Computed values

Calculations on P on Ga's site in zinc-blende GaP in F-43m (in its lowest form at each charge) with DD-r²SCAN (remark: not checked against measurements) yield an Ω_rel for q = +1 with EF at the valence-band maximum of 0.5 Å³, a defect relaxation volume in charge state +1 at EF = E_CBM of -2.3 Å³, a rate of change of the formation energy with equibiaxial tensile strain in (001), charge +1, Fermi level at the top of the valence band of -4 meV/%, a dE_f/dε for uniaxial stress ∥ [110] (ε > 0 in tension, q = +1, EF = E_VBM, min. over orientations) of -34 meV/% and an upper limit over orientations of the formation energy vs. tensile strain slope, uniaxial stress along [110], charge +1, Fermi energy at the valence band edge of 31 meV/%.
With scalar-relativistic r²SCAN, we obtain for an isolated pair of neutral Na and Hg atoms (lowest electronic state found, head-on collision, by centre-of-mass energy) (remark: not checked against measurements) a distance of closest approach at 1 eV of 2.239 Å, a distance of closest approach at 3 eV of 1.953 Å, a distance of closest approach at 10 eV of 1.616 Å, a distance of closest approach at 30 eV of 1.325 Å, a distance of closest approach at 100 eV of 1.032 Å and a distance of closest approach at 300 eV of 0.779 Å.
Calculations on the gas-phase dissociative ionization e⁻ + CoCp(OH2) → Co(OH2)⁺ + Cp + 2 e⁻ with ωB97M-V//ωB97X-D3(BJ) (remark: not checked against measurements; an electronic state is unsure) yield a thermochemical threshold at 0 K of 9.42 eV.
With transition-state theory on HSE06-D3(BJ)//r²SCAN+rVV10, we obtain for the etch step F2(g) → F (on a further Si and a further Si) + F (on the site's own Si), with the surface's Si-Si parted (the first reaction of F2 near the Si-Si back bond of (*Si)2SiF2; once the site has reacted with 1 F2) on F-terminated Si(100)-(2×1), one F per dimer atom (1.18 nm² cell) (remark: r2SCAN+rVV10 missed its lab check on barriers; another bond may react more easily; the saddle may be that of another motion) a log10 r (r in s⁻¹ per free site) from the gas phase at 1 Torr, 25 °C of 1.7, a log10 r (r in s⁻¹ per free site) from the gas phase at 1 Torr, 250 °C of 2.3 and a log10 r (r in s⁻¹ per free site) from the gas phase at 1 Torr, 600 °C of 2.8.